Compound; Symmetry; Method; Result
La4GaI5; C2/m; r²SCAN+rVV10; "elongation of the Wulff polyhedron 1.97; ECS flatness 1.21; fraction of the Wulff shape covered by the predominant {hkl} family 42 %; average surface energy of the equilibrium crystal shape 0.32 J m-2; formation energy ΔE_f for a 5 nm crystallite -1.318 eV/atom; equilibrium morphology sphericity 0.80"
Zr2Co2In; P4/mbm; r²SCAN; "theoretical density 7.91 g/cm³; energy above the lowest-energy combination of other phases 1 meV/atom; cohesion energy 4.99 eV/atom; D(E_F) 0.74 per eV per atom"